Computed values

La2OSeF2 [R-3m] / r2SCAN / density 6.14 g/cm³ / energy above competing phases 16 meV/atom / cohesive energy 6.25 eV/atom
ScMnGe [P-62m] / r2SCAN / mean energy of a set of vacancies 1.51 eV